Calculated properties

Task: estimate the r2SCAN meta-GGA result for CaRh2PdB in P4/mmm.
Answer: shear modulus 68.3 GPa, Young's modulus 179 GPa, Poisson ratio 0.31, density 8.14 g/cm³, hydrostatic bulk modulus 157 GPa and universal anisotropy index 0.70

Task: estimate the r2SCAN+rVV10 result for CsErZnSe3 in Cmcm.
Answer: quadrupole coupling size (Zn) 10.9 MHz and highest NQR line (Zn) 3.23 MHz

Task: estimate the r2SCAN meta-GGA result for Sr2MnRh4Sb3 in P-4m2.
Answer: quadrupole coupling size (Mn) 20.6 MHz and highest NQR line (Mn) 6.18 MHz

Q: What does r2SCAN meta-GGA give for Mg4SnSb in P4/mmm?
A: The colour CIELAB (L*) is 69, the colour CIELAB (a*) is -4, the colour CIELAB (b*) is -12 and the colour CIELAB (C*) is 12.